DFT results

compound & case & theory & remark & result \\
\hline
pristine β-Si$_3$N$_4$(10-10) & surface Si atom (bonded to 3 N, and to O of the adsorbate; 0.2 Å above the adsorbate-free surface's top heavy atom) beside intact adsorbed H2O, coverage 0.76 per nm² & r2SCAN ΔSCF on r2SCAN+rVV10 geometries & its lab check passed, but had no case like this & Si 2p3/2 core ionization energy (relative to the vacuum level of the surface with no adsorbate, calibrated using one experimental peak) 108.57 eV; Si 2p3/2 BE shift from the substrate signal 1.18 eV; initial-state contribution to the substrate-referenced silicon 2p3/2 binding-energy shift 0.93 eV; final-state contribution to the Si 2p3/2 core-level shift relative to the substrate peak 0.25 eV \\
otherwise bare AlSb(110) & reaction AsH3(g) + CH3* → AsH2* + CH4(g) (exchange with a surface group; the molecule's H atom bonds to the surface group's C atom, and the rest of the molecule stays on the surface) at a surface Al atom, a neighbouring Sb bears H, 1.61 nm² cell & RPBE//r2SCAN+rVV10 & not checked against measurements & reactant adsorption energy (negative if bound) -0.27 eV; overall reaction energy, from separated reactants to separated products -0.73 eV; reaction energy from separated reactants to adsorbed products, before desorption -0.59 eV; desorption energy E$_{des}$ (gaseous product) -0.14 eV \\
cleavage of hydrogen from surface-bound CH$_3$N(CH$_2$)CH$_3$, with CH$_3$N(CH$_2$)CH$_2$ and H both staying adsorbed, on Ni$_2$Al$_3$(10-11) terminated by aluminum & - & RPBE//rev-vdW-DF2 & not checked against measurements & reaction energy at infinite separation of the adsorbed species -0.36 eV \\
amorphous In-Ga-Zn-O (In:Ga:Zn = 1:4:1) & Ga atom (bonded to 5 O; 2.83 Å from the defect) at interstitial H (charge -1; as a hydroxyl; nearest metals Zn at 2.4 Å, Ga at 2.4 Å, Ga at 2.4 Å, Ga at 2.5 Å and Ga at 2.7 Å) & DFT (r2SCAN) & not checked against measurements; a learned potential made the glass; metals trap two of the electrons, and in HSE06 such forms are almost never as stable as charge +1; includes a lasting rearrangement of the glass; without the cell's charged background, about 0.2 eV higher per unit of positive charge; with the core hole its sign may differ & initial-state Ga 1s core-level shift (CLS) from the mean Ga binding energy in the defect-free film -0.05 eV; initial-state contribution to the Ga 1s binding energy shift, referenced to the same atom with no defect present 0.44 eV \\
LaAlO$_3$ in non-crystalline form & reaction La-O + HCl → La-Cl + H-O of one molecule with one La-O bond, at one 2.28 Å bond picked for a low transition state, with the attacked La bonded to 6 O, and the leaving O to 3 La at angles of 103° and 114° to the bond & r2SCAN+rVV10 & this method missed its lab check on reaction energies; a learned potential made the glass; other bonds change too; the search is unsure in glasses with a metal; the molecule falls apart with no barrier; the attacked bond doesn't fully break & reaction energy ΔE referenced to the isolated molecule and the bare glass, negative if favorable -1.29 eV \\
adsorbate-free Rh(111) & surface Rh atom (bonded to H and 9 Rh; level with the adsorbate-free surface's top heavy atom; one of 2 alike) beside reacted MeSH (split into CH3S (on Rh) and H (on Rh)), coverage 1.01 per nm² & PBEsol ΔSCF on r2SCAN+rVV10 geometries & its lab check passed, but had no case like this; other products may be lower & Rh 3d5/2 binding energy (referenced to the Fermi level, calibrated to one measured line) 306.81 eV; Rh 3d5/2 BE shift from the substrate signal -0.41 eV \\
gas-phase reaction Hf(NEt2)(OMe)3 → Hf(OMe)3 + NEt2 & - & a collision-limit estimate on ωB97M-V//PBE0-D3(BJ) & not checked against measurements & maximum possible log10 k∞ at 200 °C, k∞ in s⁻¹ -21.0; maximum possible log10 k∞ at 300 °C, k∞ in s⁻¹ -13.8; maximum possible log10 k∞ at 400 °C, k∞ in s⁻¹ -8.7 \\
the reaction Al(CH3)3* → Al(CH3)2* + CH3* on Al/Rh-terminated RhAl(110) precovered with 7.9 CH3 per nm² & 1.01 nm² cell & optB88-vdW//rev-vdW-DF2 & the same calculation in rev-vdW-DF2 missed its lab check on clean surfaces' barriers; an adsorbed state may be short-lived; the barrier may be too high, as the path starts above the reactants' lowest state & transition-state energy relative to the adsorbed reactant 1.84 eV \\